Computed values

crystal	symmetry	system	functional	remark	result
O vacancy in the vicinity of the a-InGa₃Zn₂O₈/a-Al₂O₃ interface	-	1.1 Å into the amorphous InGa3Zn2O8 from interface 1, total charge +2, reaction: H in the O vacancy + H on a nearby anion → the vacancy + H2	r2SCAN	one path at one site in one model; the reactants have a lower arrangement; not checked against measurements	forward activation energy 1.12 eV; energy of reaction (final minus initial state) 0.48 eV
gaseous ReCl5	-	name: rhenium pentachloride	ωB97M-V//ωB97X-D3(BJ)	-	contribution of rhenium 5d atomic orbitals to the molecular orbital holding the excess electron in the relaxed anion 58 %; contribution of chlorine 3p atomic orbitals to the molecular orbital holding the excess electron in the relaxed anion 40 %; rms radius of the anion orbital holding the extra electron after geometry relaxation 1.8 angstrom
Ru (0001), bare	-	reaction Hf(NEtMe)4 → C12H31HfN4* + H* (by C-H scission; Hf(NEtMe)4 = tetrakis(ethylmethylamido)hafnium) at a full inhibitor layer of acetic acid (bound by AcOH → C2H3O2* + ½ H2; 7.6 per nm²), 1.57 nm² surface unit cell	r2SCAN+rVV10	not checked against measurements; from a constrained structure, not a true saddle; the inhibitors move aside, over an unknown barrier	transition-state energy relative to the separated reactants 2.96 eV; activation energy from the adsorbed state 3.67 eV; ΔETS, inhibited minus uninhibited surface, each at its best site 6.41 eV
reaction HfBr* → Hf* + Br* on Si-terminated HfSi(210) (axes b < c < a)	-	-	harmonic transition-state theory on r2SCAN+rVV10//rev-vdW-DF2	the same calculation in rev-vdW-DF2 missed its lab check on barriers	log10 kf(200 °C) in s⁻¹ 0.3; log10 kf(300 °C) in s⁻¹ 2.4; log10 kf(400 °C) in s⁻¹ 3.9; log10(k_rev/s⁻¹) at 300 °C, per site at unit coverages 12.2
In-Ga-Zn oxide (amorphous, 2:1:2 metal atomic ratio)	-	O atom (bonded to 2 In, 1 Ga and 1 Zn; 3.97 Å from the defect) at interstitial H (charge -1; as H on metal; nearest metals Ga at 1.7 Å, In at 1.9 Å, In at 3.0 Å, Ga at 3.0 Å and In at 3.2 Å)	HSE06 on r2SCAN geometries	such values missed their lab check; a learned potential made the glass; usually not the lowest form at this charge	¹⁷O quadrupole coupling constant (C_Q) 3.05 MHz
indium gallium zinc oxide InGaZnO₄	P2/m, no. 10	chromium substitutional on gallium, Ga and Zn ordered in rows, charge +2, spin 1/2, about Cs symmetry, nucleus: O with 1 Cr at 1.80 Å and 3 In at 2.26 to 2.40 Å, 1.8 Å from the atom with the most spin	PBEsol on HSE06 geometries	-	Fermi contact hyperfine coupling a_iso of ¹⁷O 0.89 MHz; uniaxial hyperfine constant b of the oxygen-17 nucleus (A∥ = a + 2b) -7.83 MHz; electric quadrupole interaction constant eQV_zz/h of O-17 -2.37 MHz; Voronoi spin population of the atom 0.031 electrons
a-HfO₂ with a surface OH coverage of 6.7 per nm²	-	tetrakis(dimethylamido)hafnium adsorbed on a full inhibitor layer of aniline (bound by aniline + OH* → C6H6N* + H2O; 4.2 per nm²), 1.19 nm² surface unit cell	HSE06-D3(BJ)//r2SCAN+rVV10	not checked against measurements; one patch of a glass that a learned potential made	energy of molecular adsorption, with negative values meaning bound -0.80 eV
yttrium aluminum nitride YAl₃N₄	Cm, no. 8	arsenic substitutional on nitrogen, ordered-alloy cell, site 2a, Al coordination number 4, mean distance to these Al atoms 2.02 Å, with elemental reference states as the atomic chemical potentials	HSE06	a lower state may be missing; not checked against measurements	formation energy ΔEf with the Fermi level at the center of the bandgap 0.96 eV; most stable charge state with the Fermi level at midgap 0.00 e; energy of formation for net charge +4 with the electron chemical potential at the VBM -1.22 eV; energy of formation for net charge +3 with the electron chemical potential at the VBM -1.16 eV; energy of formation for net charge +2 with the electron chemical potential at the VBM -0.72 eV; energy of formation for net charge 0 with the electron chemical potential at the VBM 0.96 eV
intermetallic RuAl	Pm3̄m, no. 221	platinum substitutional on ruthenium	PBEsol + defect scattering theory	not checked against measurements	dilute-limit defect resistivity per at.% 1.30 μΩ cm per at.%
elementary step cyclo[CH₂CH₂CH₂CHCH]* → cyclo[CH₂CH₂CHCHCH]* + H* on the Mo(110) surface	-	-	harmonic transition-state theory on RPBE//rev-vdW-DF2	-	log10 kf(200 °C) in s⁻¹ 8.5; log10 kf(300 °C) in s⁻¹ 9.3; log10 kf(400 °C) in s⁻¹ 9.8; log10(k_rev/s⁻¹) at 300 °C, per site at unit coverages 6.7; log10 of the reactive uptake coefficient per gas-surface collision at T = 300 °C -3.6
adlayer of atomic Ti on Si/Ti-terminated C54-TiSi2(131) (axes a < b < c)	-	1.11 nm² surface supercell	RPBE//rev-vdW-DF2	not checked against measurements; lies above a mixture of thinner and denser layers in rev-vdW-DF2	adsorbate formation energy averaged over the layer, 9.0 nm⁻², taking Ti(s) as the zero of energy for Ti 0.21 eV
gas-phase electron-impact dissociative ionization SbF₄ + e⁻ → F⁺ + SbF₃ + 2e⁻	-	-	PBE0-D3(BJ)//ωB97X-D3(BJ)	not checked against measurements	thermochemical threshold at 0 K 19.09 eV
α-cristobalite SiO2(101) with 4.9 single silanols per nm²	-	band of the symmetric C-H stretch of CH2 bonded to C and N (the higher in wavenumber of 2 such; one mode per cell) at the reacting site after the step O-H* + Hf(NEtMe)4 → O-Hf(NEtMe)3* + HNEtMe, 1.6 nm² cell	rev-vdW-DF2	such values missed their lab check in r2SCAN+rVV10; the product may have lower forms	band position (harmonic approximation) 2862 1/cm
dissociation of adsorbed NH₂N into adsorbed NHN and H on Ir(211)	-	-	rev-vdW-DF2	not checked against measurements	reaction energy E_rxn, non-interacting separate adsorbates -0.35 eV
an adlayer of dmap on Ni(111)	-	1.32 nm² cell, dmap: 1-dimethylamino-2-propoxide	r2SCAN+rVV10//rev-vdW-DF2	not checked against measurements	adlayer formation energy per adsorbate at 0.8 nm⁻², from CH₄(g), H₂O(g), NH₃(g) and H₂(g) 3.01 eV; adlayer formation energy per adsorbate at 1.5 nm⁻², from CH₄(g), H₂O(g), NH₃(g) and H₂(g) 3.11 eV; adlayer formation energy per adsorbate at 2.3 nm⁻², from CH₄(g), H₂O(g), NH₃(g) and H₂(g) 3.25 eV; adlayer formation energy per adsorbate at 3.0 nm⁻², from CH₄(g), H₂O(g), NH₃(g) and H₂(g) 3.73 eV; adlayer formation energy per adsorbate at 3.8 nm⁻², from CH₄(g), H₂O(g), NH₃(g) and H₂(g) 3.96 eV
SrTiO₃ with the perovskite structure	-	(110) film clamped to the lattice of SrVO3, space group Imm2	PBEsol	not checked against measurements	calculated band gap 2.05 eV
OH/NH-covered β-Si₃N₄(0001), with 6.0 OH nm⁻² and 6.0 NH nm⁻²	-	reaction O-H* + Hf(NMe2)4 → O-Hf(NMe2)3* + HNMe2 (Hf(NMe2)4 = tetrakis(dimethylamido)hafnium) at a full inhibitor layer of bis(dimethylamino)dimethylsilane (bound by SiMe2(NMe2)2 + H* → SiC4H12N* + C2H7N; 2.0 per nm²), less one molecule per cell,, 1.50 nm² surface unit cell	r2SCAN+rVV10	not checked against measurements; an unconfirmed saddle; the slab has a lower form	transition-state energy relative to the separated reactants -1.15 eV; activation energy from the adsorbed state 0.01 eV; ΔETS, inhibited minus uninhibited surface, each at its best site -0.19 eV
lanthanum-doped Hf₀.₅Zr₀.₅O₂ in the polar Pca2_1 phase, La on 6.25% of cation sites with compensating V_O on 1.56% of O sites	-	(111) film with εxx = εyy = +3% in the film plane, one quasirandom Hf₁₅Zr₁₅La₂O₆₃ supercell, monodomain, index 1 for the long axis, index 3 for the polarization direction relative to fluorite	r2SCAN+rVV10	not checked against measurements	elastic modulus C44 64 GPa; elastic modulus C55 32 GPa; elastic modulus C66 68 GPa
gas-phase dissociative electron attachment e⁻ + SiMe2Cl2 → SiMeCl2 + CH3⁻	-	-	CCSD(T)//ωB97X-D3(BJ)	not checked against measurements	thermochemical threshold at 0 K 3.94 eV
isolated neutral Na–Sr atom pair	-	lowest-energy electronic state found	scalar-relativistic r2SCAN	-	E(next) − E(lowest) for the electron configurations found at R = 1.1 Å 0.43 eV; E(next) − E(lowest) for the electron configurations found at R = 1.2 Å 0.25 eV; E(next) − E(lowest) for the electron configurations found at R = 1.3 Å 0.09 eV; E(next) − E(lowest) for the electron configurations found at R = 1.4 Å 0.08 eV; E(next) − E(lowest) for the electron configurations found at R = 1.5 Å 0.16 eV; E(next) − E(lowest) for the electron configurations found at R = 1.6 Å 0.25 eV
isolated Ru adatom on F-passivated Si(111) with one F per top-layer Si atom	-	-	transition-state theory on PBEsol	the same calculation in r2SCAN+rVV10 missed its lab check on barriers; it lies within the top layers, so is no ordinary adatom; an idealized termination; the prefactor is assumed, and may be tenfold off	site-to-site jump frequency per path along the easiest direction at 25 °C 6.1e-23 s⁻¹; site-to-site jump frequency per path along the easiest direction at 100 °C 8.3e-16 s⁻¹; site-to-site jump frequency per path along the easiest direction at 250 °C 1.2e-07 s⁻¹; site-to-site jump frequency per path along the easiest direction at 400 °C 0.0044 s⁻¹
CN₄Si₂	Aea2, no. 41	arsenic substitutional on silicon	r2SCAN with HSE06 band edges + a polaron self-interaction correction	may be too deep; a charge may not be stable; the host's gap may be too narrow; this method missed its lab check	(1+/0) charge transition level above the VBM 2.47 eV; (1+/0) charge transition level below the CBM 3.30 eV; (0/1−) charge transition level above the VBM 2.60 eV; (0/1−) charge transition level below the CBM 3.17 eV
Pt (111), bare	-	reaction Mo(MeCp)(CO)2(NO) → C8H6MoNO3* + H* (by C-H scission; Mo(MeCp)(CO)2(NO) = dicarbonyl(methylcyclopentadienyl)(nitrosyl)molybdenum), 1.07 nm² periodic slab, gas held at 10 Pa	transition-state theory on r2SCAN+rVV10	this method missed its lab check on sticking probabilities; its electronic state is in doubt; with estimated vibrations	base-10 logarithm of the Arrhenius A factor for reaction from the adsorbed precursor state in s⁻¹ at 250 °C 12.5; log10[k(250 °C)/s⁻¹] for the adsorbed precursor state reacting 5.7
Hf_Si in CoSi(100) (Co/Si-terminated, site depth 3.0 Å)	-	-	RPBE on rescaled rev-vdW-DF2 geometries	the same calculation in rev-vdW-DF2 missed its lab check on pure metals	E_seg (vs. equivalent site 4.4 Å deep, negative when this site is preferred) -0.13 eV